Calculated properties

Task: estimate the HSE06 with spin–orbit coupling result for p-type conduction in rhombohedral BaZr₄(PO₄)₆ [R3̄, No. 148] (remark: The holes are so heavy that they may hop rather than move in bands, which the calculation assumes).
Answer: Seebeck coefficient at 600 K (doping 1e+18 per cm³) 826 μV/K, Seebeck coefficient at 600 K (doping 1e+19 per cm³) 628 μV/K, Seebeck coefficient at 600 K (doping 1e+20 per cm³) 430 μV/K and Seebeck coefficient at 600 K (doping 1e+21 per cm³) 231 μV/K

Q: What does r²SCAN+rVV10 give for rhombohedral MnGeSe₃ [R3̄, No. 148] (calculated at 300 K) (remark: metallic, and in good metals electrons carry most of the heat; the lattice part leaves out scattering by electrons, so may be too high)?
A: The lattice thermal conductivity within one 100 nm grain (a) is 3.7 W/(m K), the lattice thermal conductivity within one 100 nm grain (b) is 3.7 W/(m K) and the lattice thermal conductivity within one 100 nm grain (c) is 0.64 W/(m K).

Task: estimate the DFT (r2SCAN) result for orthorhombic GaAlO₃ [Pna2₁, No. 33].
Answer: rms displacement at 298 K (O, a) 0.067 Å, rms displacement at 298 K (O, b) 0.069 Å and rms displacement at 298 K (O, c) 0.071 Å

Q: What does r²SCAN+rVV10 give for KAmSe4 [P4/nbm] (at 300 K)?
A: The lattice thermal conductivity within one 100 nm grain (a) is 1.8 W/(m K), the lattice thermal conductivity within one 100 nm grain (b) is 1.8 W/(m K) and the lattice thermal conductivity within one 100 nm grain (c) is 0.61 W/(m K).